Calculated properties

## zinc-blende GaAs (F-43m), As on Ga's site, net spin 1 μB at charge +1 and 0 μB at charge 0
HISS results
remark: this level is far from its measurements; such values missed their lab check
emission width at 0 K (electron capture at charge +1): 0.13 eV
emission width at 0 K (hole capture at charge 0): 0.12 eV

## a-InGaZnO4 (6.9 OH/nm²), surface Ga atom (bonded to 3 O, and to O of the adsorbate; 1.3 Å below the adsorbate-free surface's top heavy atom) beside intact adsorbed CO2, coverage 0.86 per nm²
r2SCAN ΔSCF on r2SCAN+rVV10 geometries results
remark: its lab check passed, but had no case like this; one small patch, and a learned potential made the glass; the surface is metastable, as it has a lower form; its calibration, in a metal, may not carry over; at best metastable, as a reacted form is lower; a bond of the surface opens
core-level Ga 2p3/2 binding energy (from the vacuum level of the adsorbate-free surface, calibrated to one measured line): 1122.45 eV

## shorted metal-ferroelectric-metal structure of Pca2_1 HfO2(111) with N-terminated WN(0001) as top and bottom electrodes, 6 cation planes thick, NiAs-type WN strained to fit the film, abrupt single-domain model, polarization counted from cubic fluorite, at the interface that the polarization points toward
r2SCAN+rVV10 results
remark: not checked against measurements; the electrode is strained by up to 5.0%; an electrode reconstructed
areal density of contacts from the film's O to the electrode's N: 4.5 per nm²
shortest length of contacts from the film's O to the electrode's N: 1.38 Å
mean length of contacts from the film's O to the electrode's N: 1.39 Å
areal density of contacts from the film's Hf to the electrode's N: 15.6 per nm²
shortest length of contacts from the film's Hf to the electrode's N: 2.21 Å
mean length of contacts from the film's Hf to the electrode's N: 2.46 Å

## a-Al2O3 (7.2 OH/nm²), bis(cyclopentadienyl)dihydridomolybdenum adsorbed on a full inhibitor layer of bis(dimethylamino)dimethylsilane (bound by SiMe2(NMe2)2 + H* → SiC4H12N* + C2H7N; 1.8 per nm²), 1.11 nm² cell, gas at 10 Pa
transition-state theory on optB88-vdW//r2SCAN+rVV10 results
remark: not checked against measurements; one patch of a glass that a learned potential made; the slab has a lower form; with estimated vibrations
log10 of the equilibrium fractional coverage by the intact molecule, ignoring reactions (250 °C): -6.4

## alpha-quartz SiO2 (P3_221), F_O-F_O, in its lowest form at each charge
r2SCAN results
remark: not checked against measurements
relaxation volume (charge 0): 9.0 Å³
slope of the formation energy with tensile biaxial strain in the (001) plane (charge 0): -34 meV/%
slope of the formation energy with tensile strain under uniaxial stress along [100] (charge 0, minimum over orientations): -58 meV/%
slope of the formation energy with tensile strain under uniaxial stress along [100] (charge 0, maximum over orientations): 8 meV/%

## cyclo-C(CCH)CCHCHCHCH adsorption structure on Mo(110)
RPBE//rev-vdW-DF2 results
remark: the same calculation in rev-vdW-DF2 missed its lab check
formation energy (against CH4(g) and H2(g)): 9.04 eV

## bare Cu(111), ordered monolayer of the phosphonic acid C12H24F3O3P (R-PO(OH)2 → RPO3H* + ½ H2, R = 12,12,12-trifluorododecyl), 4.55 molecules per nm², 1 per cell
optB88-vdW on rev-vdW-DF2 geometries results
remark: this kind of calculation missed its lab check; such changes were mostly too negative; noisy by about 0.05 eV
change in work function on coating: -0.07 eV

## β-Si3N4(0001) slab capped with 6.0 NH2/nm² and 6.0 NH/nm², etch step (*N)2(*NH)SnF + H2O(g) → (*N)2SnF(OH)···*NH2 (H2O adding across the Sn-N back bond (to *NH); Sn in place of the reacting Si atom), 1.50 nm² cell
r2SCAN+rVV10 results
remark: charges from the smooth valence density
total Bader charge of the atoms that came from the gas (at the transition state): -0.06 e
total Bader charge of the atoms that came from the gas (with the products adsorbed): -0.14 e

## dissociation of adsorbed Al(C2H5)2Cl into Al(C2H5)2* and Cl* on Al-terminated θ-CuAl2(001)
RPBE//rev-vdW-DF2 results
activation barrier from the adsorbed reactant: 0.30 eV
energy of the transition state relative to the gas-phase reactant: -0.20 eV

## interstitial N2 molecule in amorphous In-Ga-Zn oxide (In:Ga:Zn = 2:1:3), Fermi level at the conduction band minimum, against N2 gas
r2SCAN results
remark: a learned potential made the glass; not checked against measurements; without dispersion
standard deviation over sites beside voids of the formation energy (charge 0): 0.58 eV

## gas-phase reaction Pd(hfac)2 → Pd(hfac) + hfac, hfac: hexafluoroacetylacetonato
r2SCAN-D4//PBE0-D3(BJ) results
remark: not checked against measurements; the functionals disagree widely
bond dissociation enthalpy at 298 K: 376.5 kJ/mol

## Ru vacancy in a stack of amorphous SiO2 between Ru(0001) electrodes with 1.1 more O per nm², 4.2 Å inside the electrode from interface 1, at a site bonded to 12 Ru, 10.5×10¹³ per cm²
PBEsol results
remark: one site in one model; only its sign was checked against measurements
shift of the electron barrier (positive if the effective work function rises): 0.00 eV

## Ti(NH2)Cl(ads) → Ti(NH)Cl(ads) + H(ads) on TiN(100) with mixed N/Ti termination
harmonic transition-state theory on rev-vdW-DF2 results
remark: this method missed its lab check on barriers; the barrier may be too low, as DFT didn't follow the whole path
log10 of the forward rate constant in s⁻¹ (200 °C): 5.7
log10 of the forward rate constant in s⁻¹ (300 °C): 7.0
log10 of the forward rate constant in s⁻¹ (400 °C): 7.9
log10 of the backward rate constant in s⁻¹ (300 °C, per site at unit coverages): 11.3

## C2H2 on the mixed aluminum/rhodium-terminated RhAl (110) surface
r2SCAN+rVV10//rev-vdW-DF2 results
remark: the same calculation in rev-vdW-DF2 missed its lab check on binding energies
harmonic free energy of adsorption at 10 Pa (200 °C): -1.41 eV
harmonic free energy of adsorption at 10 Pa (300 °C): -1.15 eV
harmonic free energy of adsorption at 10 Pa (400 °C): -0.90 eV

## polar orthorhombic (Pca21) ZrO2 with Y on 6.25% of the cation sites and compensating vacancies on 1.56% of the O sites, (111) film at 0% biaxial strain, one quasi-random Zr30Y2O63 cell, uniform polarization reversal with the polar and spacer layers swapping roles
r2SCAN results
remark: not checked against measurements
switching barrier: 32.1 meV per formula unit
energy of the reversed state relative to the start, with the dopants left in place: 15.4 meV per formula unit
spontaneous polarization (half the charge switched along c): 45.6 μC/cm²

## polar orthorhombic (Pca21) ZrO2 with Ge on 3.12% of the cation sites, stress-free, one quasi-random Zr31GeO64 cell, uniform polarization reversal with oxygen crossing the cation planes, through Pbcm
r2SCAN+rVV10 results
mean travel of the anions relative to the cations: 0.741 Å
effective charge of an anion over its travel: -2.03 e